crystal, symmetry, case, functional, a [Å], c-axis lattice parameter [Å], average distance from the dopant site to its 12 nearest neighbors [Å], relative change in volume per atom [%]
tetragonal ordered Sr0.5Ca0.5Bi3, #123, "Ge incorporated on the Bi sublattice (next to 8 Bi and 4 Sr), sublattice concentration 1/24", r²SCAN, 4.940, 10.29, 3.590, -0.309